{"formula": "beta-Ga2O3", "case": "Mg–vacancy defect pair (Mg_Ga–v_Ga), 4-fold O-coordinated Ga site (mean distance 1.84 Å) and 6-fold O-coordinated Ga site (mean distance 2.00 Å), total magnetic moment 2 μB for q = -2 and 1 μB for q = -3, metastable configuration for q = -2", "xc": "HSE06 hybrid DFT", "remark": "the pair isn't bound at some charges; an unsure charge correction; its two charges lie on unlike sites; such values missed their lab check", "Franck–Condon relaxation energy in charge state -2 after a vertical transition from charge state -3 [eV]": 1.11, "HR factor, q = -2, starting at the q = -3 geometry": 28, "1D effective phonon energy ħΩ, charge -2, -2/-3 CCD [meV]": 33, "Franck–Condon relaxation energy in charge state -3 after a vertical transition from charge state -2 [eV]": 1.49, "HR factor, q = -3, starting at the q = -2 geometry": 38, "1D effective phonon energy ħΩ, charge -3, -2/-3 CCD [meV]": 35}